Calculated properties

According to DFT-r2SCAN, a Zn atom (with a share of the trapped electrons; neighbours O at 1.96, 1.97 and 2.04 Å; nearest metal Zn at 2.51 Å; 1.63 Å from the defect) at an O vacancy (charge 0; the missing O was bonded to 1 Ga and 3 Zn; nearest metals Zn at 1.5 Å, Zn at 1.6 Å, Zn at 1.6 Å, Ga at 2.6 Å and Zn at 3.2 Å) in amorphous ternary oxide containing gallium and zinc in a mole ratio of 1 to 5 (remark: a learned potential made the glass) has an additional s electron count in the atom's sphere compared with its defect-free value of 0.05. At the RPBE level, diffusion of the pair of substitutional Zn and a vacancy on Si sites in bulk C11b MoSi2 (remark: not checked against measurements) shows an energy barrier for migration of 0.58 eV. According to harmonic transition-state theory on r2SCAN+rVV10//rev-vdW-DF2, the reaction Ru(C6H6)(tmm)* → Ru(cyclo[CCHCHCHCHCH])(tmm)* + H* on Ru(0001) precovered with 10.1 O per nm² (1.59 nm² cell, tmm: trimethylenemethane) (remark: the same calculation in rev-vdW-DF2 missed its lab check on clean surfaces' barriers; any barrier to entering the layer is left out; may be too fast, as any rise to the separated fragments isn't counted) has a log10 of the unblocked reaction probability per gas-surface encounter at 300 °C (no blocking by the layer) of -0.5. At the DFT-r2SCAN level, an In atom (bonded to 5 O at 2.09 to 2.16 Å) (the lower in coupling of 2 such) in amorphous In-Zn oxide (In:Zn = 5:1) (defect-free, quenched sample 4) (remark: such values missed their lab check, which had only other elements; a learned potential made the glass) shows a nuclear quadrupole interaction constant C_Q(¹¹⁵In) of -187 MHz and an asymmetry parameter η of the electric field gradient tensor of 0.72. According to ωB97M-V/SMD//B3LYP-D4, the first transition state in the aqueous cleavage of the Zn-O bond of Zn(OH)(H2O)2-OGa(OH)2(H2O) (a cluster model of an oxide of In, Ga, Zn or Sn, such as IGZO or ITO) by HF (3 further explicit waters, etchant at 1 mol/L, a path on which the metal first binds the new group; at this point: Zn-F forms) has a WBI of the Zn–O bond to the leaving group of 0.15. According to LAK on r2SCAN geometries, a Zn atom (bonded to 4 O; 3.97 Å from the defect) at an O vacancy with one H 2.6 Å away (charge -1; as H on metal; the missing O was bonded to 2 In and 1 Zn; the metals nearest to the vacant site are Zn at 1.7 Å, In at 1.7 Å, In at 1.9 Å, In at 3.2 Å and Zn at 3.7 Å) in amorphous ternary oxide containing indium and zinc in a mole ratio of 1 to 2 (remark: such values missed their lab check; a learned potential made the glass; metals trap two of the electrons, and in HSE06 such forms are almost never as stable as charge +1) has a C_Q(⁶⁷Zn) of 17.2 MHz. At the DFT-HSE06 level, He_i in zinc-blende AlAs (at the lowest point of the migration energy curve) (remark: not checked against measurements) shows a relaxation volume in charge state 0 of 3.9 Å³. At the DD-r2SCAN level, the F_O-Ca_Y complex in cubic Y2O3 (lowest-energy structure taken separately for each charge) (remark: not checked against measurements) shows a charge-state -1 relaxation volume, Fermi level pinned to the valence band edge of 5.0 Å³ and a relaxation volume at charge -1, Fermi level at the bottom of the conduction band of 0.3 Å³. According to r2SCAN on HSE06 geometries, Cr_Si in zinc-blende SiGe [No. 216] (an ordered alloy, charge 0, spin 1, about Td symmetry, nucleus: Si with 4 Ge at 2.39 to 2.40 Å, 3.92 Å from the atom with the most spin, mean of 12 alike) (remark: may be spin-contaminated; the isotropic part lacks core polarization) has a ²⁹Si a_iso of -7.63 MHz and a silicon-29 dipolar hyperfine coupling constant (A∥ − A_iso)/2 of 0.40 MHz. At the optB88-vdW on rev-vdW-DF2 geometries level, an ordered monolayer of the amine C12H27N (R-NH2 → RNH2*, R = dodecyl) on (111) face of bare palladium (molecules packed at 5.09 per nm², 1 to a cell) (remark: this kind of calculation missed its lab check; r2SCAN+rVV10's magnetism here may be an artefact; such changes were mostly too negative; noisy by about 0.05 eV) shows a change in work function after coating (Δφ) of -3.24 eV. According to HSE06 (partly with r2SCAN force constants) + T-matrix and Boltzmann transport, Fe_Si in 3C-SiC (charge state +2, 2 unpaired electrons, free-carrier scattering neglected, defect concentration 1 × 10²⁰ cm⁻³) (remark: the same calculation in r2SCAN missed its lab check on dopants that give free carriers; the defect's scattering is probably a little low; leaves out scattering by the defect's spin or reorientation; from a small supercell, whose images affect the defect strongly) has a ⟨τph-def⁻¹⟩ at 2 THz of 0.24 ns⁻¹, a ⟨τph-def⁻¹⟩ at 3 THz of 1.4 ns⁻¹, a ⟨τph-def⁻¹⟩ at 4 THz of 5.9 ns⁻¹, a ⟨τph-def⁻¹⟩ at 6 THz of 180 ns⁻¹, a ⟨τph-def⁻¹⟩ at 8 THz of 120 ns⁻¹ and a ⟨τph-def⁻¹⟩ at 12 THz of 94 ns⁻¹. According to ωB97M-V/C-PCM//B3LYP-D4, the aqueous cleavage of the Si-H bond of Si(OSiH3)(SiH3)2-H (a cluster model of silicon's native oxide) by HF with H3O⁺ (associative mechanism, 3 additional explicit waters, preformed etchant complex at 1 mol/L) (remark: this method missed its lab check) has a relative Gibbs energy of the post-reaction complex (25 °C, separated reactants as zero) of -64.8 kJ mol⁻¹. At the DFT-r2SCAN level, InGaZnO4 in the R3m structure with 11.1% La occupancy of the Zn positions (dopant density 1.4×10²¹ cm⁻³) (Ga and Zn ordered into separate layers, periodic impurities in the neutral charge state, lattice vectors from r2SCAN before doping, SOC off) (remark: the same calculation in HSE06 missed its lab check) shows a conductivity effective mass along c (pristine host, rigid-band model, same electron density) of 0.519 m_0 and a m*_opt ⊥ c (undoped host, rigid bands, same n) of 0.444 m_0. According to ωB97M-V//r2SCAN+rVV10, the ligand transfer F* + Hhfac → hfac* + HF, which hands hfac to a top Al atom (originally bonded to 4 F and 2 O) on a-AlOF (surface area of 1.39 nm² per cell) (remark: not checked against measurements; one site of one small amorphous model; the starting site has a lower form) has a pre-reaction adsorption energy, negative for a bound state of -1.48 eV and a net reaction energy including product desorption, relative to the separated reactants of -0.13 eV. At the binary-encounter-Bethe (BEB) theory on Hartree-Fock orbitals with an ωB97M-V threshold level, gaseous TaCl(OH) (name: chloro(hydroxo)tantalum) (remark: not checked against measurements; a ground state's spin is unsure) shows a total ionisation cross section σ_ion for 8 eV electrons of 0.102 Å², a total ionisation cross section σ_ion for 10 eV electrons of 0.714 Å² and a total ionisation cross section σ_ion for 12 eV electrons of 1.36 Å². According to binary-encounter-Bethe (BEB) theory on Hartree-Fock orbitals with an ωB97M-V threshold, gaseous Nb(iPr)F4 (name: tetrafluoro(isopropyl)niobium) (remark: not checked against measurements) has a maximum of the total ionization cross section σ_ion(E) for electron collisions of 14.2 Å² and an electron energy at the peak of the ionisation cross section of 99 eV.